First-principles data

We ran PBEsol on HSE06 geometries on a Lu–Cu defect pair (Lu_{Hf}–Cu_{i}) in baddeleyite-type hafnia (charge -1, spin 1/2, about C1 symmetry, nucleus: Cu with 4 O at 1.96 to 2.34 Å, 3 Hf at 2.59 to 2.74 Å and 1 Lu at 2.64 Å, part of the defect and with the most spin) (remark: not checked against measurements; this charge is never the stable one) and found that its quadrupole coupling eQVzz/h of ⁶³Cu is -32.2 MHz.